First-principles data

Br1 I1 O2 Sc2 (space group #12) | r2SCAN+D3(BJ)-ATM (remark: doubtful: the cell and its end members may not have kept one structure) | energy of mixing from ScOI and ScOBr in the C2/m structure: 13.22 meV/atom
Br3 I1 O4 Sc4 (space group #8) | r2SCAN+D3(BJ)-ATM (remark: doubtful: the cell and its end members may not have kept one structure) | energy of mixing from ScOI and ScOBr in the C2/m structure: 8.574 meV/atom